Task: estimate the r2SCAN result for Mg2AuBi in P4/mmm, #123.
Answer: ε″ (interband, 0.5 eV) 38, ε″ (interband, 0.75 eV) 62, ε″ (interband, 1 eV) 40, ε″ (interband, 1.25 eV) 21, ε″ (interband, 1.5 eV) 17 and ε″ (interband, 2 eV) 9.8

Task: estimate the r2SCAN+rVV10 result for MgSnSb in Cm, #8.
Answer: ε″ (interband, 0.5 eV) 6.8, ε″ (interband, 0.75 eV) 5.1, ε″ (interband, 1 eV) 4.9, ε″ (interband, 1.25 eV) 4.0, ε″ (interband, 1.5 eV) 6.9 and ε″ (interband, 2 eV) 10

Task: estimate the r2SCAN+rVV10 result for LaRhSb in P63/mmc, #194.
Answer: ε″ (interband, 3 eV) 9.5 and ε″ (interband, 5 eV) 8.0

Task: estimate the r2SCAN result for Ba2MgPd4Ga3 in P-4m2, #115.
Answer: ε″ (interband, 0.5 eV) 70, ε″ (interband, 0.75 eV) 48, ε″ (interband, 1 eV) 31, ε″ (interband, 1.25 eV) 25, ε″ (interband, 1.5 eV) 18 and ε″ (interband, 2 eV) 11

Task: estimate the r2SCAN+rVV10 result for CuAuTe2 in C2/m.
Answer: ε″ (interband, 0.5 eV) 17, ε″ (interband, 0.75 eV) 36, ε″ (interband, 1 eV) 21, ε″ (interband, 1.25 eV) 16, ε″ (interband, 1.5 eV) 17 and ε″ (interband, 2 eV) 20

Task: estimate the r2SCAN result for Mg2Pd5Pt5 in C2/m, #12.
Answer: ε″ (interband, 0.5 eV) 135, ε″ (interband, 0.75 eV) 76, ε″ (interband, 1 eV) 51, ε″ (interband, 1.25 eV) 39, ε″ (interband, 1.5 eV) 29 and ε″ (interband, 2 eV) 20

Q: What does r2SCAN give for Sr2GaSn2 in C2/m?
A: The ε″ (interband, 3 eV) is 16 and the ε″ (interband, 5 eV) is 5.2.

Task: estimate the r2SCAN result for HfPdCuSi2 in I-4m2.
Answer: ε″ (interband, 3 eV) 13 and ε″ (interband, 5 eV) 10

Q: What does r2SCAN give for BaAu4Ga in C2/m, #12?
A: The ε″ (interband, 0.5 eV) is 82, the ε″ (interband, 0.75 eV) is 59, the ε″ (interband, 1 eV) is 40, the ε″ (interband, 1.25 eV) is 31, the ε″ (interband, 1.5 eV) is 27 and the ε″ (interband, 2 eV) is 15.

Task: estimate the r2SCAN result for SrMg2Ge2 in I4/mmm, #139.
Answer: ε″ (interband, 3 eV) 14 and ε″ (interband, 5 eV) 6.8

Task: estimate the r2SCAN result for Ti5Fe4Al in P4/mmm, #123.
Answer: ε″ (interband, 3 eV) 20 and ε″ (interband, 5 eV) 8.1

Task: estimate the r2SCAN result for Sc4InGeC2 in P-6m2, #187.
Answer: ε″ (interband, 0.5 eV) 9.1, ε″ (interband, 0.75 eV) 9.9, ε″ (interband, 1 eV) 17, ε″ (interband, 1.25 eV) 17, ε″ (interband, 1.5 eV) 20 and ε″ (interband, 2 eV) 13

Task: estimate the r2SCAN result for LuPt2Si2 in P4/nmm.
Answer: ε″ (interband, 3 eV) 9.9 and ε″ (interband, 5 eV) 8.7

Q: What does r2SCAN give for TaGeSi in P3212?
A: The ε″ (interband, 3 eV) is 24 and the ε″ (interband, 5 eV) is 19.

Task: estimate the r2SCAN result for LuCu4Al8 in I4/mmm, #139.
Answer: ε″ (interband, 3 eV) 21 and ε″ (interband, 5 eV) 6.3

Q: What does r2SCAN give for Ba3BiTe2O9 in P-3m1?
A: The ε″ (interband, 0.5 eV) is 0.00, the ε″ (interband, 0.75 eV) is 0.00, the ε″ (interband, 1 eV) is 0.04, the ε″ (interband, 1.25 eV) is 2.0, the ε″ (interband, 1.5 eV) is 3.6 and the ε″ (interband, 2 eV) is 2.1.